Calculated properties

Mg3ZnSn2Si2O12 (P1, No. 1)
functional: SevenNet-l3i5+D3(BJ) (machine-learned potential)
lowest zone-center optical phonon frequency (negative if imaginary): 109.1 cm^-1

VTiTaO6 (vanadium titanium tantalum oxide) (P4_2nm, No. 102)
functional: PET-OMat-S (machine-learned potential)
lowest zone-center optical phonon frequency (negative if imaginary): 12.51 cm^-1

LaGaSn intermetallic (P6/mmm, No. 191)
functional: SevenNet-0 (machine-learned potential)
lowest zone-center optical phonon frequency (negative if imaginary): -76.43 cm^-1

TlSnBi (I4mm)
functional: GGA-PBEsol
lowest zone-center optical phonon frequency (negative if imaginary): 47.23 cm^-1

Pt5IrGe3 (Amm2)
functional: PET-OMat-S (machine-learned potential)
lowest zone-center optical phonon frequency (negative if imaginary): 38.86 cm^-1

Pd2AuAl intermetallic (P4/mmm, No. 123)
functional: AM05
lowest zone-center optical phonon frequency (negative if imaginary): 93.38 cm^-1

MgNi8 intermetallic (I4/mmm, No. 139)
functional: MACE-MPA-0 (machine-learned potential)
lowest zone-center optical phonon frequency (negative if imaginary): 139.1 cm^-1

MnFeNi4Ga2 (P4/mmm)
functional: r²SCAN
lowest zone-center optical phonon frequency (negative if imaginary): 157.2 cm^-1

Zn2CrO4 (zinc chromium oxide) (C2/c, No. 15)
functional: MACE-MPA-0 (machine-learned potential)
lowest zone-center optical phonon frequency (negative if imaginary): 65.45 cm^-1

Cu5PO4Te (P4/nmm)
functional: r2SCAN+D4
lowest zone-center optical phonon frequency (negative if imaginary): -51.67 cm^-1

Pb3MoO6 (lead molybdenum oxide) (C2/m, No. 12)
functional: PET-OMAD-S (machine-learned potential)
lowest zone-center optical phonon frequency (negative if imaginary): -90.93 cm^-1

K5AgO2Se (P4/mmm, No. 123)
functional: HISS
lowest zone-center optical phonon frequency (negative if imaginary): 64.45 cm^-1

Fe5PtZnNi3 intermetallic (P4mm, No. 99)
functional: PET-OMat-S (machine-learned potential)
lowest zone-center optical phonon frequency (negative if imaginary): 55.11 cm^-1

NbPtGa intermetallic (P-62m, No. 189)
functional: PET-OMAD-S (machine-learned potential)
lowest zone-center optical phonon frequency (negative if imaginary): 84.98 cm^-1

Pt4Si5 (I4/mmm)
functional: MACE-MPA-0 (machine-learned potential)
remark: doubtful: it relaxed to a cell whose proportions differ from the given one's by over 8%
lowest zone-center optical phonon frequency (negative if imaginary): -189.1 cm^-1

MgZnSe2 (P-6m2), +1% uniaxial strain along [0001]
functional: GGA-PBEsol
lowest zone-center optical phonon frequency (negative if imaginary): -111.5 cm^-1

C8H10 (Pbca, No. 61), (100) biaxial strain, ε = -1.5%
functional: r2SCAN+D3(BJ)
lowest zone-center optical phonon frequency (negative if imaginary): 17.29 cm^-1

Au3Cu2 intermetallic (P-3m1, No. 164)
functional: GGA-PBEsol
lowest zone-center optical phonon frequency (negative if imaginary): 74.06 cm^-1

ZrS5 (Cmcm)
functional: MACE-MPA-0+D3(BJ) (machine-learned potential)
lowest zone-center optical phonon frequency (negative if imaginary): -209.4 cm^-1

CsLaS2 (R-3m), +0.8% biaxial strain in the (11-20) plane
functional: GGA-PBEsol
lowest zone-center optical phonon frequency (negative if imaginary): 53.18 cm^-1

Co2AlGa2 (P-3m1)
functional: GGA-PBEsol
lowest zone-center optical phonon frequency (negative if imaginary): 150.5 cm^-1

NaAlAsH (P63mc)
functional: MACE-MPA-0 (machine-learned potential)
lowest zone-center optical phonon frequency (negative if imaginary): 53.84 cm^-1

C2H6Cl2SO (P2_1, No. 4)
functional: rVV10
lowest zone-center optical phonon frequency (negative if imaginary): 30.91 cm^-1

Zn3PbTe4 (zinc lead telluride) (Pm-3m, No. 221)
functional: MACE-MPA-0 (machine-learned potential)
lowest zone-center optical phonon frequency (negative if imaginary): -60.09 cm^-1